Simulation summary

When VSeF2 (P-1) is calculated with r²SCAN+U+rVV10, the volume is 16 Å³ per atom. We ran r²SCAN+rVV10 on Gd2PdAuSe5 (P21/m) and found that its volume is 22 Å³ per atom.